Calculated properties

Q: What does PBEsol ΔSCF on r2SCAN+rVV10 geometries give for a Si atom (bonded to 3 H, and to 3 Mo of the surface) of intact adsorbed SiH3 on clean (110) surface of molybdenum (surface concentration Γ = 0.89 nm⁻²) (remark: its lab check passed, but had no case like this; at best metastable, as a reacted form is lower)?
A: The Si 2p3/2 binding energy (referenced to the Fermi level, calibrated to one measured line) is 99.78 eV.

Task: estimate the PBEsol ΔSCF on r2SCAN+rVV10 geometries result for a Si atom (in C3H9O4Si; bonded to 2 O and C, and to O of the surface) of the adsorbed product of the step O-SiHMe(OEt)* + O3 → O-SiMe(OEt)(OOOH)* (earlier: SiHMe(OEt)2 binds at O-H and loses OEt as EtOH) on SiO$_{2}$(101) (α-cristobalite, single SiOH: 4.9 nm⁻²) (surface concentration Γ = 0.61 nm⁻²) (remark: its lab check passed, but had no case like this; the product may have lower forms).
Answer: binding energy E$_{b}$ of the silicon 2p3/2 level with respect to the vacuum level of the surface without adsorbates (calibrated to one measured line) 107.96 eV and Si 2p3/2 BE shift from the substrate signal -0.44 eV

Q: What does PBEsol ΔSCF on r2SCAN+rVV10 geometries give for a surface Si atom (bonded to 4 Ni and Si, and to S of the adsorbate; level with the adsorbate-free surface's top heavy atom) beside reacted BuSH (split into C4H9S (on Si) and H (on Si)) on bare NiSi (010) substrate (Pnma axes, b < a, c) (surface concentration Γ = 0.89 nm⁻²) (remark: its lab check passed, but had no case like this; the thin slab distorts; the surface is metastable, as it has a lower form; other products may be lower)?
A: The Si 2p3/2 binding energy (referenced to the Fermi level, calibrated to one measured line) is 99.76 eV and the Si 2p3/2 BE shift from the substrate signal is -0.01 eV.

Task: estimate the PBEsol ΔSCF on r2SCAN+rVV10 geometries result for a Si atom (bonded to 3 H and N, and to O of the surface) of intact adsorbed SiH3(NiPr2) on clean m-HfO$_{2}$(-111) (surface concentration Γ = 0.76 nm⁻²) (remark: its lab check passed, but had no case like this; at best metastable, as a reacted form is lower).
Answer: binding energy E$_{b}$ of the silicon 2p3/2 level with respect to the vacuum level of the surface without adsorbates (calibrated to one measured line) 105.64 eV

Q: What does HSE06 ΔSCF on r2SCAN+rVV10 geometries give for a surface Si atom (bonded to Cl and Ge, and to F and Cl of the adsorbate; 0.1 Å above the adsorbate-free surface's top heavy atom) beside reacted ClF3 (split into Cl (on Si) and 3 × F (on Si)) on Si$_{0.5}$Ge$_{0.5}$(100)-2×1 with 1 ML of Cl (one on every dimer atom) (surface concentration Γ = 0.82 nm⁻²) (remark: one random arrangement of the alloy; other products may be lower)?
A: The binding energy E$_{b}$ of the silicon 2p3/2 level with respect to the vacuum level of the surface without adsorbates (calibrated to one measured line) is 108.26 eV and the Si 2p3/2 BE shift from the substrate signal is 2.83 eV.

Task: estimate the HSE06 ΔSCF on r2SCAN+rVV10 geometries result for a surface Si atom (bonded to 3 Si, and to Si of the adsorbate; 1.5 Å below the adsorbate-free surface's top heavy atom) beside reacted SiCl2 (turned into Cl2HOSi (with OH from the slab, on Si)) on Si(100)-(2×1) with every dimer capped by one OH and one H, the OH groups aligned on one side of the row (surface concentration Γ = 0.85 nm⁻²) (remark: its lab check passed, but had no case like this; the surface is metastable, as it has a lower form; other products may be lower).
Answer: binding energy E$_{b}$ of the silicon 2p3/2 level with respect to the vacuum level of the surface without adsorbates (calibrated to one measured line) 103.87 eV and Si 2p3/2 BE shift from the substrate signal 0.18 eV

Task: estimate the HSE06 ΔSCF on r2SCAN+rVV10 geometries result for a Si atom (bonded to H and 3 N, and to N of the surface) of intact adsorbed SiH(NMe2)3 on bare β-Si3N4(0001) (coverage 0.67 per nm²) (remark: its lab check passed, but had no case like this; the surface is metastable, as it has a lower form; at best metastable, as a reacted form is lower).
Answer: binding energy E$_{b}$ of the silicon 2p3/2 level with respect to the vacuum level of the surface without adsorbates (calibrated to one measured line) 108.20 eV and Si 2p3/2 BE shift from the substrate signal 1.39 eV

Q: What does HSE06 ΔSCF on r2SCAN+rVV10 geometries give for a Si atom (in C3H7Cl2Si; bonded to C and 2 Cl, and to O of the surface) of reacted Si(nPr)Cl3 (split into C3H7Cl2Si (on Cu and O) and Cl (on Cu)) on bare Cu2O(111) (coverage 0.81 per nm²) (remark: its lab check passed, but had no case like this; another termination may be more stable; the surface is metastable, as it has a lower form; includes a rearrangement of the slab; other products may be lower; less sure, as electrons probably drifted into a level that the hole pulls down)?
A: The binding energy E$_{b}$ of the silicon 2p3/2 level with respect to the vacuum level of the surface without adsorbates (calibrated to one measured line) is 108.01 eV.

Q: What does r2SCAN ΔSCF on r2SCAN+rVV10 geometries give for a Si atom (in Cl5Si2; bonded to 3 Cl and Si) of reacted Si2Cl6 (split into Cl5Si2 (on As) and Cl (on Ga)) on bare (110) face of GaAs (surface concentration Γ = 0.74 nm⁻²) (remark: its lab check passed, but had no case like this; other products may be lower)?
A: The binding energy E$_{b}$ of the silicon 2p3/2 level with respect to the vacuum level of the surface without adsorbates (calibrated to one measured line) is 107.88 eV.

Q: What does PBEsol ΔSCF on r2SCAN+rVV10 geometries give for a Si atom (in C6H16NSi; bonded to 2 H and N, and to N of the surface) of reacted SiH3(NiPr2) (split into C6H16NSi (on Ga and N) and H (on Ga)) on bare (10-10) face of GaN (surface concentration Γ = 1.01 nm⁻²) (remark: its lab check passed, but had no case like this; other products may be lower)?
A: The binding energy E$_{b}$ of the silicon 2p3/2 level with respect to the vacuum level of the surface without adsorbates (calibrated to one measured line) is 106.25 eV.

Task: estimate the HSE06 ΔSCF on r2SCAN+rVV10 geometries result for a Si atom (in C3H9Si; bonded to 3 C, and to O of the surface) of the adsorbed product of the step O-H* + SiMe3(NMe2) → O-SiMe3* + HNMe2 on hydroxylated α-Al$_{2}$O$_{3}$(0001) (5.1 terminal OH/nm², 5.1 bridging OH/nm²) (surface concentration Γ = 0.73 nm⁻²) (remark: its lab check passed, but had no case like this; the product may have lower forms).
Answer: binding energy E$_{b}$ of the silicon 2p3/2 level with respect to the vacuum level of the surface without adsorbates (calibrated to one measured line) 105.75 eV

Task: estimate the HSE06 ΔSCF on r2SCAN+rVV10 geometries result for a Si atom (in Cl3Si; bonded to 3 Cl, and to O of the surface) of reacted SiCl4 (split into Cl3Si (on O) and Cl (on In)) on bare bixbyite In2O3(111) (coverage 0.56 per nm²) (remark: its lab check passed, but had no case like this; other products may be lower).
Answer: binding energy E$_{b}$ of the silicon 2p3/2 level with respect to the vacuum level of the surface without adsorbates (calibrated to one measured line) 108.90 eV

Q: What does r2SCAN ΔSCF on r2SCAN+rVV10 geometries give for a Si atom (bonded to 4 Cl, and to 2 O of the surface) of intact adsorbed SiCl4 on hydroxylated monoclinic ZrO2(-111), with 4.5 bridging OH per nm² (coverage 0.75 per nm²) (remark: its lab check passed, but had no case like this; partly dissociated, with a bond stretched by over 18%; a bond of the surface opens)?
A: The binding energy E$_{b}$ of the silicon 2p3/2 level with respect to the vacuum level of the surface without adsorbates (calibrated to one measured line) is 107.76 eV.

Task: estimate the r2SCAN ΔSCF on r2SCAN+rVV10 geometries result for a surface Si atom (bonded to 3 C, and to Br of the adsorbate; level with the adsorbate-free surface's top heavy atom) beside reacted HBr (split into Br (on Si) and H (on C)) on 4H-SiC slab with a bare (11-20) face (surface concentration Γ = 0.93 nm⁻²) (remark: its lab check passed, but had no case like this; other products may be lower).
Answer: binding energy E$_{b}$ of the silicon 2p3/2 level with respect to the vacuum level of the surface without adsorbates (calibrated to one measured line) 105.56 eV, Si 2p3/2 BE shift from the substrate signal 0.02 eV, initial-state component of the Si 2p3/2 binding energy shift with respect to the substrate line -0.11 eV and final-state (screening) contribution to the Si 2p3/2 binding energy shift from the substrate line 0.13 eV